First-principles data

| Crystal | Space group | System | Functional | Remark | Result |
|---|---|---|---|---|---|
| FeMn$_3$B$_2$ | No. 42 | - | PET-OMat-S (machine-learned potential) | without LO-TO splitting | highest optical phonon frequency at Γ 595 1/cm |
| Au$_5$Sn | No. 5 | - | GGA-PBEsol | - | electronic density of states near the Fermi level (within about 0.2 eV) 0.279 states/eV per atom |
| HfZrTa$_4$ | No. 216 | - | r²SCAN | - | electronic density of states near the Fermi level (within about 0.2 eV) 2.182 states/eV per atom; direction-averaged Drude plasma frequency 4.075 eV; directionally averaged resistivity–mean free path product 7.728 10⁻¹⁶ Ω m² |
| Pb2Fe2OS2F2 | I4/mmm | - | HISS | - | maximum local spin moment 3.506 μB |
| CaAl2Si2-type BaCd$_2$As$_2$ | - | - | mBEEF | - | atomic volume 27.9 Å³ per atom |
| Si$_3$Ge$_2$Sn | No. 119 | at 3 gigapascals | r²SCAN | - | a-axis lattice constant 3.969 Å; unit-cell edge length c 16.96 Å; volumetric mass density 4.328 g/cm3; mean distance to the closest neighbouring atom 2.408 Å; shortest bond length from Ge to its first coordination sphere 2.389 Å; longest Ge–X distance (X = first-shell neighbor) 2.560 Å |
| W$_4$Ti$_2$C$_3$Si$_3$ | No. 156 | - | HSE | - | E$_f$ -0.17 eV atom⁻¹ |
| ZnPt$_5$ | No. 12 | - | PET-MAD-S 1.6 (machine-learned potential) | - | Hill shear modulus 53.58 GPa; E$_{Hill}$ 147.6 GPa; ν$_{VRH}$ 0.378; aggregate compressional wave velocity V$_P$ 3.777 km/s; transverse sound velocity v$_t$ of the polycrystalline aggregate 1.675 km/s; Θ$_D$ (elastic) 227.8 K |
| CsH2N | Cm | +2% biaxial strain in the (100) plane | LDA | without LO-TO splitting | highest optical phonon frequency at Γ 3415 1/cm |
| NaLaSe$_2$ | No. 166 | - | MS0 | - | atomic volume 28.4 Å³ per atom |
| Ni$_8$Sn | No. 139 | - | r²SCAN | - | magnetic moment per atom 0.46 μB per atom |
| BaSrIrGa | No. 160 | - | HSE | - | E$_f$ -0.45 eV atom⁻¹ |